DFT results

When CuAlO2 (P63/mmc) (with the lattice vectors of CuGaO2) is calculated with PBEsol, the computed VBM–CBM gap is 1.63 eV. When TaMo3N4 (R-3m) (at 3 GPa) is calculated with r²SCAN, the computed VBM–CBM gap is 0.00 eV. We ran PBE+D3(BJ) on 2H-WSe2 (P63/mmc) (-3% uniaxial strain along [0001]) and found that its computed VBM–CBM gap is 0.72 eV. In the lab, unstrained WSe2 (layer-type, P63/mmc) shows a band gap of 1.2 eV. We ran GLLB-SC on Ba3SrNb2O9 (P-3m1) (uniaxially strained by +1% along [0001]) and found that its computed VBM–CBM gap is 5.64 eV.